[PBEsol, for the best-conducting or the mean polarisation] Be2Ir2Lu in I4/mmm, wavelength: 633, thickness: 10 (remark: above a zero of ε1 at 1.11 eV that is too damped to count): lowest plasmon energy (best-conducting or mean polarization) = 10.79 eV
[r²SCAN, for the best-conducting or the mean polarisation] InCd2Li2 in R-3m: lowest plasmon energy (best-conducting or mean polarization) = 9.42 eV
[r²SCAN, for the best-conducting or the mean polarisation] Ta2CSe2 in P-3m1: lowest plasmon energy (best-conducting or mean polarization) = 22.06 eV
[r²SCAN, for the best-conducting or the mean polarisation] CdMg3 in I4/mmm: lowest plasmon energy (best-conducting or mean polarization) = 10.33 eV
[r²SCAN, for the best-conducting or the mean polarisation] ThTe4 in P4/nmm: lowest plasmon energy (best-conducting or mean polarization) = 16.57 eV
[r²SCAN, for the best-conducting or the mean polarisation] η-Zn2Mg: lowest plasmon energy (best-conducting or mean polarization) = 12.20 eV
[r²SCAN, for the best-conducting or the mean polarisation] MgAl2 in I4/mmm: lowest plasmon energy (best-conducting or mean polarization) = 14.36 eV
[r²SCAN, for the best-conducting or the mean polarisation] Sr4NiAu in P21/c: lowest plasmon energy (best-conducting or mean polarization) = 4.69 eV
[r²SCAN, for the best-conducting or the mean polarisation] Zr5CuPb3 in P63/mcm (remark: above a zero of ε1 at 1.82 eV that is too damped to count): lowest plasmon energy (best-conducting or mean polarization) = 16.06 eV
[r²SCAN, for the best-conducting or the mean polarisation] Al2Zn2Ba in P4/nmm: lowest plasmon energy (best-conducting or mean polarization) = 11.30 eV
[PBEsol, for the best-conducting or the mean polarisation] NiCaAs in P6_3/mmc, wavelength: 633, thickness: 10: lowest plasmon energy (best-conducting or mean polarization) = 2.82 eV
[r²SCAN, for the best-conducting or the mean polarisation] Ru2Y3Ge3 in Cmcm, wavelength: 633, thickness: 10: lowest plasmon energy (best-conducting or mean polarization) = 16.55 eV
[r²SCAN, for the best-conducting or the mean polarisation] Cu5Li12Cl9 in Amm2, wavelength: 729, thickness: 10: lowest plasmon energy (best-conducting or mean polarization) = 2.30 eV
[PBEsol, for the best-conducting or the mean polarisation] Sc2ZnTe5 in P3m1, wavelength: 1550, thickness: 10 (remark: above a zero of ε1 at 1.41 eV that is too damped to count): lowest plasmon energy (best-conducting or mean polarization) = 15.95 eV
[r²SCAN, for the best-conducting or the mean polarisation] BiBa2Sb2 in Immm: lowest plasmon energy (best-conducting or mean polarization) = 10.52 eV
[r²SCAN, for the best-conducting or the mean polarisation] PbPt2Sb in P-6m2: lowest plasmon energy (best-conducting or mean polarization) = 14.19 eV
[r²SCAN+rVV10, for the best-conducting or the mean polarisation] NbTi2NaS6 in P-31m: lowest plasmon energy (best-conducting or mean polarization) = 7.46 eV
[r²SCAN, for the best-conducting or the mean polarisation] OsO2Cl in P4/mmm: lowest plasmon energy (best-conducting or mean polarization) = 5.83 eV
[r²SCAN+rVV10, for the best-conducting or the mean polarisation] In2MoS2 in P-6m2, wavelength: 633, thickness: 10 (remark: above a zero of ε1 at 2.59 eV that is too damped to count): lowest plasmon energy (best-conducting or mean polarization) = 9.20 eV
[r²SCAN, for the best-conducting or the mean polarisation] Ir5Lu6Li25 in P4/mmm, wavelength: 633, thickness: 10 (remark: above a zero of ε1 at 4.15 eV that is too damped to count): lowest plasmon energy (best-conducting or mean polarization) = 10.40 eV
[PBEsol, for the best-conducting or the mean polarisation] PtCaBa in Pnma, wavelength: 633, thickness: 10: lowest plasmon energy (best-conducting or mean polarization) = 2.48 eV
[PBEsol, for the best-conducting or the mean polarisation] PdMgSr in P4/nmm, wavelength: 800, thickness: 10: lowest plasmon energy (best-conducting or mean polarization) = 6.45 eV
[r²SCAN, for the best-conducting or the mean polarisation] Chevrel phase Mo6NaS8 (remark: above a zero of ε1 at 0.89 eV that is too damped to count): lowest plasmon energy (best-conducting or mean polarization) = 22.24 eV
[r²SCAN, for the best-conducting or the mean polarisation] PtZr3 in Pm-3n, wavelength: 633, thickness: 10: lowest plasmon energy (best-conducting or mean polarization) = 13.22 eV
[r²SCAN, for the best-conducting or the mean polarisation] LiGeSb in F-43m: lowest plasmon energy (best-conducting or mean polarization) = 5.01 eV
[r²SCAN, for the best-conducting or the mean polarisation] AuNa2 in Pnma: lowest plasmon energy (best-conducting or mean polarization) = 7.41 eV
[r²SCAN, for the best-conducting or the mean polarisation] Ti3PO2 in P-3m1 (remark: above a zero of ε1 at 3.86 eV that is too damped to count): lowest plasmon energy (best-conducting or mean polarization) = 16.00 eV
[r²SCAN+rVV10, for the best-conducting or the mean polarisation] ZnAuCa in Pnma (remark: above a zero of ε1 at 3.96 eV that is too damped to count): lowest plasmon energy (best-conducting or mean polarization) = 8.84 eV
[r²SCAN, for the best-conducting or the mean polarisation] MgLi2Ge in Fm-3m: lowest plasmon energy (best-conducting or mean polarization) = 1.12 eV
[r²SCAN+rVV10, for the best-conducting or the mean polarisation] KTlC4 in Immm: lowest plasmon energy (best-conducting or mean polarization) = 3.20 eV
[r²SCAN, for the best-conducting or the mean polarisation] Mg3B2 in P63/mmc: lowest plasmon energy (best-conducting or mean polarization) = 5.30 eV
[r²SCAN+rVV10, for the best-conducting or the mean polarisation] Sc4NaSe5 in R-3m: lowest plasmon energy (best-conducting or mean polarization) = 1.78 eV